1. rhombohedral Rb3Ru2O6 in R3, rhombohedral: r2SCAN mh* along c 6.7 m_e